DFT results

r²SCAN-D4/SMD//B3LYP-D4 run on the aqueous cleavage of the Si-O bond of SiF3-OSO2OH (a cluster model of SiO2 in sulfuric acid) by HF, 3 further explicit waters, etchant at 1 mol/L, an alternative to the lowest path found, associative path (remark: this method missed its lab check) finished: Gibbs energy barrier at 25 °C (largest rise from the reactants or any minimum reached first) = 17.4 kJ/mol
PBE0-D3(BJ)/SMD//B3LYP-D4 run on the aqueous cleavage of the Si-Si bond of Si(SiH3)2F-SiH3 (a cluster model of silicon) by OH⁻, 3 further explicit waters, etchant at 1 mol/L, an alternative to the lowest path found, associative path (remark: this method missed its lab check) finished: Gibbs energy barrier at 25 °C (largest rise from the reactants or any minimum reached first) = 28.3 kJ/mol
ωB97M-V/C-PCM//B3LYP-D4 run on F⁻-promoted hydrolytic cleavage of the Si–N bond of Si(OH)3-NH2 (a cluster representing silicon nitride) in water, extra explicit waters: 3, etchant: 1 M, mechanism: associative, path: alternative to the lowest found (remark: this method missed its lab check; ωB97M-V's Si-N barriers are far below those from measured etch rates) finished: Gibbs energy barrier at 25 °C (largest rise from the reactants or any minimum reached first) = 60.6 kJ/mol
DLPNO-CCSD(T)/CBS//B3LYP-D4 plus ωB97M-V/SMD solvation run on Si–C bond cleavage in the SiC or SiCO cluster model Si(OH)2F-CH2SiH3 by HF2⁻ in aqueous solution, 3 additional explicit H₂O, etchant at 1 mol L⁻¹, associative reaction path (remark: this method missed its lab check) finished: Gibbs energy barrier at 25 °C (largest rise from the reactants or any minimum reached first) = 142.0 kJ/mol, log10 of the Eyring rate per bond in s⁻¹ (25 °C, 1 mol/L of etchant) = -12.1
PBE0-D3(BJ)/SMD//B3LYP-D4 run on the aqueous cleavage of the Zr-O bond of ZrF3-OZr(OH)3 (a cluster model of ZrO2) by H2O2 (keeping its O-O bond), 3 further explicit waters, etchant at 1 mol/L, a path on which the metal first binds the new group (remark: this method missed its lab check; the metal has fewer neighbors than in many solids, so may react far more easily than its film; the metal may hold too few waters; ωB97M-V's barriers on metals are below measured ones; forms with a further bridge, which can be much lower, were left out) finished: Gibbs energy barrier at 25 °C (largest rise from the reactants or any minimum reached first) = 38.4 kJ/mol, log10 of the Eyring rate per bond in s⁻¹ (25 °C, 1 mol/L of etchant) = 6.1
ωB97M-V/C-PCM//B3LYP-D4 run on Si–N bond cleavage in Si(NHSiH3)2F-NHSiH3 (a silicon nitride cluster model) by OH⁻ with N(CH3)4⁺ in aqueous solution, 3 extra explicit H2O, [preassociated etchant] = 1 M, associative mechanism (remark: this method missed its lab check; ωB97M-V's Si-N barriers are far below those from measured etch rates) finished: Gibbs energy barrier at 25 °C (largest rise from the reactants or any minimum reached first) = 56.2 kJ/mol, log10 of the Eyring rate per bond in s⁻¹ (25 °C, 1 mol/L of preassociated etchant) = 2.9
LC-ωPBE-D3(BJ)/SMD//B3LYP-D4 run on SiH(OSiH3)2–OSiH3 + HF reaction in water (Si–O cleavage, cluster model of hydrogen silsesquioxane), 3 additional explicit H₂O, etchant at 1 mol L⁻¹, associative reaction path (remark: this method missed its lab check) finished: Gibbs energy barrier at 25 °C (largest rise from the reactants or any minimum reached first) = 61.9 kJ/mol, log10 of the Eyring rate per bond in s⁻¹ (25 °C, 1 mol/L of etchant) = 1.9
LC-ωPBE-D3(BJ)/SMD//B3LYP-D4 run on the aqueous oxidation of the Ge-H bond of GeH3-H by peracetic acid, 3 further explicit waters, etchant at 1 mol/L, one-step oxidation (remark: this method missed its lab check; B3LYP-D4 and ωB97M-V disagree, so the saddle may be misplaced; ωB97M-V's barriers for Ge and SiGe are far above those from measured etch rates) finished: Gibbs energy barrier at 25 °C (largest rise from the reactants or any minimum reached first) = 156.6 kJ/mol, log10 of the Eyring rate per bond in s⁻¹ (25 °C, 1 mol/L of etchant) = -14.6